First-principles data

1. a Σ13(510) grain boundary in Cu, second form, with C for its roomy atom: PET-MAD (a learned potential) segregation energy per defect -0.79 eV, boundary energy 0.649 J/m², excess volume 0.377 Å
2. Σ5(210) grain boundary in copper with sulfur segregated to interstitial site 1: r2SCAN (our DFT code, on a learned potential's structure, coarse mesh) segregation energy per defect -1.30 eV, boundary energy -0.458 J/m²
3. a (11-23) grain boundary in Ru with S in hole 2 and its roomy atom taken out: LDA (Quantum ESPRESSO, on a learned potential's structure) segregation energy per defect -2.99 eV, boundary energy 0.44 J/m²